Formula; Space group; Case; Method; Remark; Result
Ge4SeS3; P-1, #2; B substituting for Se, ordered phase of the alloy; r2SCAN+rVV10; this charge state isn't settled; "net atomic charge of B from Bader analysis, defect charge state +1 0.72 e; net atomic charge of B from Bader analysis, defect charge state -1 -0.58 e; net atomic charge of B from Bader analysis, defect charge state -3 -0.75 e"
zincblende aluminum antimonide; -; B interstitial defect; r2SCAN+rVV10; -; net atomic charge of B from Bader analysis, defect charge state -2 -2.23 e